* In2BrI (space group Amm2), (010) facet, slab thickness = 9.3 Å: r2SCAN+rVV10 (remark: doubtful: it includes the strain energy of another functional's geometry) surface energy per unit area 0.2 J m⁻²
* Ga3P2As (space group P3m1), (11-20) facet, slab thickness = 7.7 Å: GGA-PBE (remark: doubtful: it includes the strain energy of another functional's geometry) surface energy per unit area 0.6 J m⁻²
* TiO2(B), (100) facet, slab thickness = 5.8 Å: DFT-LDA surface energy per unit area 0.6 J m⁻² [observed: TiO2 (rutile, P42/mnm): mean surface energy 2.2 J/m² (surface enthalpy)]
* TaNb3O8 (space group Cmmm), (010) facet, slab thickness = 10.5 Å: SevenNet-l3i5 (machine-learned potential) surface energy per unit area 0.9 J m⁻²
* Ga3PAsSb (space group Imm2), (100) surface, 6.0 Å film: PET-OMat-S+D3(BJ) (machine-learned potential) surface energy per unit area 0.8 J m⁻²
* ilmenite-type ZnGeO3 (space group R-3), (11-20) surface, 10.0 Å film: r2SCAN+D3(BJ) (remark: doubtful: the cells may differ in a second way, such as a distortion that only some of them made, so their differences needn't come from the stated change) surface energy per unit area 1.6 J m⁻²
* TiAl2 (space group Cmmm), (010) facet, slab thickness = 12.2 Å: SevenNet-l3i5 (machine-learned potential) surface energy per unit area 1.4 J m⁻²
* Bi4PO4Cl (space group C2/m), (010) facet, slab thickness = 7.8 Å: WC (remark: doubtful: it includes the strain energy of another functional's geometry) surface energy per unit area 0.7 J m⁻²
* CoCu (space group C2/m), (100) facet, slab thickness = 4.0 Å: GGA-PBEsol surface energy per unit area 2.0 J m⁻²
* cubic ScN, (110) facet, slab thickness = 16.0 Å: CHGNet 0.3.0 (machine-learned potential) surface energy per unit area 1.5 J m⁻²
* SnSi2CGe2 (space group P3m1), (11-20) facet, slab thickness = 7.6 Å: MACE-MPA-0 (machine-learned potential) surface energy per unit area 0.9 J m⁻²
* GeSiO4 (space group P-421m), (001) surface, 5.6 Å film: GGA-PBE (remark: doubtful: it includes the strain energy of another functional's geometry) surface energy per unit area 0.6 J m⁻²
* chalcopyrite BeSnP2, (110) facet, slab thickness = 3.8 Å: GGA-PBEsol surface energy per unit area 0.8 J m⁻²
* NiFe (space group R-3m), (11-20) facet, slab thickness = 6.2 Å: PET-OMat-S (machine-learned potential) surface energy per unit area 2.3 J m⁻²
* LiMg2Sn (space group Cm), (010) facet, slab thickness = 10.0 Å: DFT-LDA surface energy per unit area 0.7 J m⁻²
* wurtzite MgO (space group P63mc), (10-10) surface, 11.4 Å film: GGA-PBEsol surface energy per unit area 1.4 J m⁻² [observed: MgO (Fm-3m): mean surface energy 1 J/m² (298 K, in vacuum or inert gas)]